Calculated properties

Ni9PtGe2 (space group P4/mmm) | r2SCAN | permittivity at 633 nm (ε1): -13 | permittivity at 633 nm (ε2): 24
Cu2LaScSi2 (space group P-3m1, trigonal) | r2SCAN | permittivity at 633 nm (ε1): 7.8 | permittivity at 633 nm (ε2): 16
Ba3Si4Zn4 (space group Immm, orthorhombic) | r2SCAN | permittivity at 633 nm (ε1): 13 | permittivity at 633 nm (ε2): 17
Pd6GaAl2 (space group P42/mnm) | r2SCAN | permittivity at 633 nm (ε1): -7.0 | permittivity at 633 nm (ε2): 12